When hexagonal lanthana (+4.5% shear strain between [1-100] and [0001]) is calculated with DFT (PBEsol), the theoretical minimum direct energy gap is 3.852 eV. Experiment gives La2O3 (C-form, Ia-3) an optical gap of 5.6 eV (film, onset of strong absorption, UV absorption edge). We ran PET-MAD-S 1.6 (machine-learned potential) on Na₂TcF₆ in P-3m1 and found that its heat of formation is -2.51 eV/atom. When MgGa2Te4 in I422 is calculated with DFT (PBEsol), the average volume per atom is 28.4 Å³/atom. We ran DFT (PBEsol) on RbHf₂Cl₆ in P-31m and found that its density of states N(E) averaged over approximately E_F ± 0.2 eV is 0.847 states/eV per atom. We ran DFT (PBEsol) on ordered Sr₀.₈Ba₀.₂S in I4/m (remark: doubtful) and found that its conduction-band effective mass is 0.41 m_e. We ran BEEF-vdW on CuGeO3 in P21/c (+3% biaxial strain in the (001) plane) and found that its density of states N(E) averaged over approximately E_F ± 0.4 eV is 0.489 states/eV per atom. When RbPbAs in P6₃mc is calculated with DFT-LDA, the theoretical minimum direct energy gap is 0.677 eV. We ran MACE-MPA-0 (machine-learned potential) on yttrium(III) sulfide in Ia-3 and found that its heat of formation is -2.10 eV/atom. When Y2S3 (P21/m) is measured, the formation enthalpy is -1180 kJ/mol, or -2.446 eV/atom (298 K). When Hf₃PtS₇Se in P3m1 is calculated with r2SCAN+D3(BJ), the elastic stiffness constant C13 is 11.81 GPa, the elastic stiffness constant C33 is 37.31 GPa, the elastic stiffness constant C44 is 12.35 GPa and the ν_H is 0.219. We ran DFT (PBEsol) on magnesium sesquicarbide in Pnnm and found that its conduction-band effective mass is 0.45 m_e. We ran SevenNet-0 (machine-learned potential) on Li₆PO₅I in F-43m and found that its average volume per atom is 12.0 Å³/atom. When Ca₂Al₂Te₅ in P-3m1 (+0.8% biaxial strain in the (0001) plane) is calculated with HSE06+D3, the average volume per atom is 33.3 Å³/atom. We ran r2SCAN meta-GGA on NiPdPb₂O₈ in Imm2 and found that its average volume per atom is 11.8 Å³/atom. We ran r2SCAN meta-GGA on Y₃Cu₂Pd₂Ga₄ in Cm (+1.5% biaxial strain in the (001) plane) and found that its density of states N(E) averaged over approximately E_F ± 0.4 eV is 0.565 states/eV per atom, its strain energy E_s is 2.574 meV atom⁻¹ and its average in-plane stress (tensile positive) is 1.583 GPa. We ran DFT-LDA on Co7Al in Fm-3m (+0.8% biaxial strain in the (001) plane) and found that its theoretical E_gap is 0.00 eV. We ran r2SCAN meta-GGA on Ni5TlAs in P4/mmm and found that its density of states N(E) averaged over approximately E_F ± 0.2 eV is 0.236 states/eV per atom.